Compound, Symmetry, Case, Theory, Remark, Result
monoclinic AgInSeS, "Cc, #9", N_Se, r2SCAN+rVV10 with HSE06 band edges, -, number of unpaired electrons in the 0 charge state 1; number of unpaired electrons in the -1 charge state 0.00
orthorhombic Na3AgO2, "Ibam, #72", C_O, r2SCAN with HSE06 band edges, -, number of unpaired electrons in the +1 charge state 1; number of unpaired electrons in the 0 charge state 2; number of unpaired electrons in the -1 charge state 1
BeSiP2, I-42d, interstitial Si, r2SCAN with HSE06 band edges, further charges may be stable, number of unpaired electrons in the +3 charge state 1; number of unpaired electrons in the +2 charge state 0.00; number of unpaired electrons in the 0 charge state 0.00; number of unpaired electrons in the -2 charge state 0.00
rhombohedral Sn3TeSe8, "R-3m, #166", "Sn_Se, 18h site at (0.16, 0.84, 0.08)", r2SCAN+rVV10 with HSE06 band edges, -, number of unpaired electrons in the +3 charge state 1; number of unpaired electrons in the +2 charge state 0.00; number of unpaired electrons in the +1 charge state 1
Ruddlesden-Popper Ba2ZrO4, -, Ba_i, r2SCAN with HSE06 band edges, further charges may be stable, number of unpaired electrons in the +2 charge state 0.00; number of unpaired electrons in the +1 charge state 1
AgIn3P2Te2, P-4m2, "In vacancy, site 2f at 0.5 0.5 0.28", r2SCAN+rVV10 with HSE06 band edges, further charges may be stable, number of unpaired electrons in the -1 charge state 0.00; number of unpaired electrons in the -2 charge state 1
rhombohedral CdInPS, "R3m, #160", V_P, r2SCAN+rVV10 with HSE06 band edges, further charges may be stable, number of unpaired electrons in the +3 charge state 0.00; number of unpaired electrons in the +1 charge state 0.00; number of unpaired electrons in the 0 charge state 1; number of unpaired electrons in the -1 charge state 0.00
ullmannite-type IrSbSe, P213, Sb vacancy, r2SCAN with HSE06 band edges, further charges may be stable, number of unpaired electrons in the +2 charge state 1; number of unpaired electrons in the +1 charge state 0.00; number of unpaired electrons in the 0 charge state 1; number of unpaired electrons in the -1 charge state 0.00; number of unpaired electrons in the -2 charge state 1
hexagonal La3AgSiS7, "P63, #173", Ce_La, r2SCAN with HSE06 band edges, -, number of unpaired electrons in the +1 charge state 0.00; number of unpaired electrons in the 0 charge state 1
Mg6SnO8, Fm-3m, interstitial Mg, r2SCAN with HSE06 band edges, "further charges may be stable; The perfect crystal gains by a distortion that a defect or a carrier set off in another calculation, so it is probably unstable at 0 K, and these numbers are for the undistorted form", number of unpaired electrons in the +2 charge state 0.00; number of unpaired electrons in the +1 charge state 1
monoclinic LiCuCO3, "P21/c, #14", "N_O, 4e site (0.14, -0.0, 0.32)", r2SCAN with HSE06 band edges, further charges may be stable, number of unpaired electrons in the 0 charge state 1; number of unpaired electrons in the -1 charge state 0.00
alpha-aluminium oxide, -, As_O, r2SCAN with HSE06 band edges, further charges may be stable, number of unpaired electrons in the +3 charge state 0.00; number of unpaired electrons in the +2 charge state 1; number of unpaired electrons in the +1 charge state 0.00; number of unpaired electrons in the 0 charge state 1; number of unpaired electrons in the -1 charge state 0.00